DFT results

Calculations on the (110) surface of TiAu2Al (space group Fm-3m) (9.0 Å film) with r2SCAN yield a surface energy σ of 1.4 J/m².
Calculations on a tetragonal HfCoGe<sub>2</sub>(100) slab (space group P4/nmm) (11.3 Å thick) with r2SCAN+rVV10 yield a surface energy σ of 2.1 J/m².
With PBEsol, we obtain for a monoclinic ordered Mg<sub>0.5</sub>Cd<sub>0.5</sub>S<sub>0.5</sub>Se<sub>0.5</sub>(010) slab (space group Pm) (14.6 Å thick) a surface energy σ of 0.5 J/m².
Calculations on a tetragonal HfPdCu(100) slab (space group I4mm) (8.4 Å thick) with PET-OMat-S (machine-learned potential) yield a surface energy σ of 2.1 J/m².
With r2SCAN, we obtain for a monoclinic TaAu<sub>5</sub>(100) slab (space group C2/m) (11.9 Å thick) a surface energy σ of 1.0 J/m².
Calculations on a cubic Al<sub>5</sub>Se<sub>8</sub>(001) slab (space group F-43m) (15.6 Å thick) with TM (remark: doubtful: it includes the strain energy of another functional's geometry) yield a surface energy σ of 0.2 J/m².
Calculations on a tetragonal MgPt<sub>2</sub>Ni(100) slab (space group I4/mmm) (3.9 Å thick) with HSE06 (remark: doubtful: it includes the strain energy of another functional's geometry) yield a surface energy σ of 1.8 J/m².
With r2SCAN+D3(BJ)-ATM, we obtain for the (11-20) surface of ScInN2 (space group P3m1) (7.1 Å film) (remark: doubtful: it includes the strain energy of another functional's geometry) a surface energy σ of 1.7 J/m².
Calculations on an orthorhombic CuGe<sub>3</sub>As<sub>4</sub>(110) slab (space group Pmn2<sub>1</sub>) (10.4 Å thick) with r2SCAN yield a surface energy σ of 0.5 J/m².
With PET-OMat-S (machine-learned potential), we obtain for a tetragonal TiTaIr<sub>2</sub>(110) slab (space group P4/mmm) (8.2 Å thick) a surface energy σ of 2.4 J/m².
Calculations on a hexagonal U<sub>2</sub>Co<sub>3</sub>Si(10-10) slab (space group P6<sub>3</sub>/mmc) (8.7 Å thick) with optPBE-vdW (remark: doubtful: it includes the strain energy of another functional's geometry) yield a surface energy σ of 2.2 J/m².
Calculations on a CrB-type YSi(001) slab (5.7 Å thick) with MACE-MPA-0 (machine-learned potential) yield a surface energy σ of 1.3 J/m².